DFT results

* PtMgIn (F-43m): r²SCAN+SOC (remark: doubtful) mixing energy relative to PtIn2 and PtMg2 in the Fm-3m structure -52.43 meV atom⁻¹